DFT results

Task: estimate the r2SCAN result for TaRhCoZn intermetallic in I-4m2.
Answer: electronic density of states near the Fermi level (within about 0.2 eV) 0.340 states/eV per atom and Fermi velocity averaged over the Fermi surface 5.489 10⁵ m/s

Q: What does HISS+SOC give for MoPtAl in Cmmm (remark: doubtful: it relaxed to a cell whose proportions differ from the given one's by over 8%)?
A: The electronic density of states near the Fermi level (within about 0.2 eV) is 0.212 states/eV per atom.

Q: What does r2SCAN give for Cr2Ir intermetallic in Fd-3m (-0.5% biaxial strain in the (001) plane)?
A: The electronic density of states near the Fermi level (within about 0.2 eV) is 0.675 states/eV per atom, the ΔE vs. the undeformed cell is 0.957 meV/atom and the mean in-plane stress (negative in compression) is -2.560 GPa.

Q: What does PBEsol give for Si3Mo2C2N3 in R3m (at 16 GPa)?
A: The electronic density of states near the Fermi level (within about 0.2 eV) is 0.216 states/eV per atom.

Q: What does rev-vdW-DF2 give for tin selenide (SnSe2) in R-3m (on the lattice of PtSe2)?
A: The electronic density of states near the Fermi level (within about 0.2 eV) is 0.173 states/eV per atom.

Task: estimate the PBEsol result for Lu3CP in Cmcm (on the lattice of Sc3CP).
Answer: electronic density of states near the Fermi level (within about 0.2 eV) 0.687 states/eV per atom, G_Hill 72.39 GPa, Young's modulus E in the Hill approximation 189.4 GPa, Poisson's ratio (Voigt–Reuss–Hill average) 0.308, polycrystalline P-wave velocity 4.720 km/s and transverse wave speed cT in a polycrystalline solid 2.486 km/s

Q: What does PBEsol give for Mg4RhPd2Ag intermetallic in R-3m (+1% biaxial strain in the (0001) plane)?
A: The electronic density of states near the Fermi level (within about 0.2 eV) is 0.424 states/eV per atom, the ΔE vs. the undeformed cell is 2.058 meV/atom and the mean in-plane stress (negative in compression) is 2.099 GPa.

Task: estimate the MS-PBEl result for Ru3Ir4Co intermetallic in Amm2 (remark: doubtful: the cells may be in different spin or electronic states, so their differences needn't come from the stated change).
Answer: electronic density of states near the Fermi level (within about 0.2 eV) 1.007 states/eV per atom

Task: estimate the optB88-vdW result for hafnium iridium silicide (HfIrSi5) in P4/mmm (on the lattice of HfIrGa5).
Answer: electronic density of states near the Fermi level (within about 0.2 eV) 0.666 states/eV per atom

Task: estimate the SOGGA result for LaIr2Sn2 in I4/mmm (on the lattice of LaIr2Ga2).
Answer: electronic density of states near the Fermi level (within about 0.2 eV) 0.504 states/eV per atom

Task: estimate the LDA result for CdZr2Mo intermetallic in P4/mmm.
Answer: electronic density of states near the Fermi level (within about 0.2 eV) 0.812 states/eV per atom

Q: What does HSE06 give for Ti4Ir2Si3Ge in Amm2?
A: The electronic density of states near the Fermi level (within about 0.2 eV) is 0.319 states/eV per atom.